Computed values

RbBiO2 (space group C2/c) was studied in DD-r2SCANH with spin-orbit coupling, where its DD-r2SCANH minimum direct gap minus fundamental gap equals 0.00 eV.
BaCa₂Bi₂ (space group P3̄m1) (element: Ca) was studied in PBEsol, harmonic, where its one-dimensional root mean square displacement of calcium atoms at 298 K (PBEsol) equals 0.127 Å.
AsCl₃ (space group P2₁2₁2₁) was studied in r2SCAN+rVV10, where its atomic volume equals 27.4 Å^3/atom.
Within r2SCAN meta-GGA, Mg2NBr (space group Pmc21) (no spin) is found to have a mass density of 3.08 g/cm³ and a cohesive energy per atom of 3.47 eV per atom.
BaAg2Au2Sb2 (space group R-3m) was studied in r2SCAN+rVV10, where its mass density equals 9.78 g/cm³, its cohesive energy per atom equals 3.45 eV per atom and its N(EF) equals 0.165 per eV per atom.
Lu(BF₄)F₂ (space group I4̄) was studied in r2SCAN meta-GGA, where its heat of formation equals -3.69 eV per atom.
Within r2SCAN meta-GGA, MoP₂H (space group R3̄m) is found to have a clamped-ion dielectric permittivity ε(∞) of 15.21.
Cs₃In₄Ga₅ (space group I4̄m2) was studied in HSE06 hybrid DFT, where its calculated bandgap equals 0.41 eV.
Within r2SCAN meta-GGA, LaY2Si (space group R-3m) is found to have a mass density of 4.31 g/cm³, a decomposition energy (negative if stable) of 308 meV per atom, a cohesive energy per atom of 4.42 eV per atom and a N(EF) of 0.94 per eV per atom.
Within r2SCAN+rVV10, Rb₂PdSe₂ (space group Immm) is found to have an atomic volume of 28.8 Å^3/atom.
Within a learned potential, harmonic, on a structure that the potential relaxed and DFT didn't, Ga₃Al (space group Cm) is found to have a wavenumber of the lowest-lying q = 0 optical phonon computed with an ML potential (negative for an unstable mode) of 79 cm-1, an ω_max(Γ) (MLIP, no LO-TO splitting) of 324 cm-1, a lowest cell-doubling zone-boundary phonon frequency (MLIP, imaginary modes shown as negative) of 36 cm-1, a frequency of the most unstable phonon mode with a machine-learned interatomic potential (negative, or 0 if all modes are stable) of 0 cm-1, an upper limit of the phonon spectrum predicted by an ML potential of 324 cm-1 and a first moment of the normalised phonon DOS from a machine-learned potential of 154 cm-1.
NaZn4N3 (space group R-3m) was studied in HSE06 hybrid DFT, where its calculated minimum direct band gap equals 0.66 eV.
Within r2SCAN meta-GGA, Li₂Pt₃B (space group P4₃32) is found to have a net spin moment of 0.00 μB/atom.
Within r2SCAN meta-GGA, Th₂C (space group Fd3̄m) is found to have an atomic volume of 25.0 Å^3/atom.
CoGe (space group P6/mmm) was studied in r2SCAN meta-GGA, where its atomic volume equals 13.5 Å^3/atom.
Within time-dependent LDA, RaBeBr₄ (space group I4₁/a) is found to have a TDDFT principal electron energy-loss peak position of 21.1 eV.
Within r2SCAN meta-GGA, MgAg₅Zn₄ (space group P2₁) is found to have a hyperbolic bandwidth of 0.00 eV, a chroma in the L*a*b* color space of 1, a L* value of 90, an a* of -1, a CIELAB yellow-blue coordinate b* of 0.00 and a lowest principal plasma energy of 4.31 eV.
Within r2SCAN, of the electrons alone, at long wavelengths, LiTiPdIn (space group F4̄3m) is found to have an index of refraction (n) of 4.870 and a birefringence of 0.000.
KAg₄As₂ (space group R3̄m) was studied in r2SCAN+rVV10, where its mass density equals 6.76 g/cm³, its decomposition energy (negative if stable) equals 69 meV per atom, its cohesive energy per atom equals 2.94 eV per atom and its N(EF) equals 0.26 per eV per atom.
Within HSE06 hybrid DFT, TlYO₂ (space group P6₃/mmc) is found to have a calculated minimum direct band gap of 2.36 eV, a bandgap calculated with spin–orbit coupling (SOC) of 2.21 eV, a mass density of 8.01 g/cm³ and a decomposition energy (negative if stable) of 115 meV per atom.
Sr₂YH₇ (space group Immm) was studied in rev-vdW-DF2, where its heat of formation equals -0.60 eV per atom.
Y₃CI₄ (space group C2/m) was studied in r2SCAN+rVV10, from the Fermi surface, where its average Drude plasma frequency equals 1.65 eV.
Within r2SCAN+rVV10, Rb₂LiAlH₆ (space group Fm3̄m) is found to have a mass density of 2.71 g/cm³, a decomposition energy (negative if stable) of 23 meV per atom and a cohesive energy per atom of 2.46 eV per atom.
CaPbCl₄ (space group P4/mmm) was studied in r2SCAN+rVV10, where its lowest zone-center optical phonon frequency equals 45 cm-1, its maximum phonon frequency ω_max at Γ (with NAC) equals 256 cm-1 and its average polar-mode frequency ⟨ω⟩ equals 87 cm-1.
Tl2CdGeTe4 (space group I-42m) was studied in r2SCAN+rVV10, where its heat of formation equals -0.33 eV per atom.
β-BiI (space group C2/m) was studied in r2SCAN+rVV10, where its mass density equals 6.89 g/cm³, its decomposition energy (negative if stable) equals 12 meV per atom and its cohesive energy per atom equals 2.33 eV per atom.
Within r2SCAN+rVV10, from the Fermi surface, TlTa₂S₄ (space group R3̄m) is found to have an average Drude plasma frequency of 3.43 eV.
TaAu2 (space group P6/mmm) was studied in r2SCAN meta-GGA, where its net spin moment equals 0.00 μB/atom.
Within r2SCAN meta-GGA, MgPtP (space group F4̄3m) is found to have a net spin moment of 0.00 μB/atom.
Within r2SCAN+rVV10, Ca₅CuBi₃ (space group P6₃/mcm) is found to have a heat of formation of -0.86 eV per atom.
Within r2SCAN meta-GGA, FeZrTe (space group F4̄3m) (remark: without LO-TO splitting) is found to have a highest Γ-point phonon frequency of 237 cm-1.
PbInBr3 (space group R3c) was studied in r2SCAN meta-GGA, where its average electron effective mass equals 0.93 m0.